| Crystal | Theory | Remark | Result |
|---|---|---|---|
| amorphous ZTO (Zn:Sn = 54:46) | r²SCAN+rVV10 | a learned potential made the glass | ⟨Z*⟩ of O -2.07 e; ⟨Z*⟩ of Sn 4.01 e; ⟨Z*⟩ of Zn 2.20 e |
| amorphous Si24.3P6.2Li3.8O65.8 | r²SCAN+rVV10 | a learned potential made the glass | ⟨Z*⟩ of Li 1.07 e; ⟨Z*⟩ of O -1.57 e; ⟨Z*⟩ of P 3.38 e; ⟨Z*⟩ of Si 3.22 e |